Computed values

1. antiperovskite Sc3InN (space group Pm-3m): GGA-PBE N(E) within ~0.2 eV of EF 0.489 states/eV per atom